crystal; space group; case; theory; result
Sc2Cu3Ga; R-3m; Cd substituting for Ga, 1 in 4; DFT-r2SCAN; near-Fermi-level density of states (DOS, window half-width ≈ 0.4 eV) 0.696 states/eV per atom
HfTi2Cu3Ga3; Amm2, No. 38; -; WC; near-Fermi-level density of states (DOS, window half-width ≈ 0.4 eV) 0.555 states/eV per atom
GdAuCu4; F-43m, No. 216; substitutional Fe impurity at the Cu site (FeCu), substitution level 1/16; DFT-r2SCAN; "near-Fermi-level density of states (DOS, window half-width ≈ 0.4 eV) 0.458 states/eV per atom; spin polarization around the Fermi energy -9.60 %; total spin moment ms of the cell 32 Bohr magnetons; maximum spin magnetic moment on a single atom 6.837 Bohr magnetons"
La2ScPt4Al3; P-4m2; neutral Pt vacancy (site 3 of 3), 30-atom cell; DFT-PBEsol; near-Fermi-level density of states (DOS, window half-width ≈ 0.4 eV) 0.777 states/eV per atom
WMo2C3; P-62m, No. 189; substitutional N impurity at the C site (NC), substitution level 1/18; DFT-HSE06; near-Fermi-level density of states (DOS, window half-width ≈ 0.4 eV) 0.118 states/eV per atom
MgNi2In; P4/mmm, No. 123; substitutional Li impurity at the Mg site (LiMg), substitution level 1/8; optB88-vdW; near-Fermi-level density of states (DOS, window half-width ≈ 0.4 eV) 0.518 states/eV per atom
ZrFe4Al8; C2/m, No. 12; neutral Zr antisite on the Al site (ZrAl) (14-fold site), 26 atoms per supercell; DFT-r2SCAN; "near-Fermi-level density of states (DOS, window half-width ≈ 0.4 eV) 0.459 states/eV per atom; spin polarization around the Fermi energy -22.45 %; total spin moment ms of the cell 12.5 Bohr magnetons; maximum spin magnetic moment on a single atom 2.001 Bohr magnetons"
MnPd3; P63/mmc; neutral He interstitial, 24-atom cell; DFT-PBEsol; "near-Fermi-level density of states (DOS, window half-width ≈ 0.4 eV) 1.018 states/eV per atom; spin polarization around the Fermi energy 15.48 %; total spin moment ms of the cell 27.5 Bohr magnetons; maximum spin magnetic moment on a single atom 3.927 Bohr magnetons"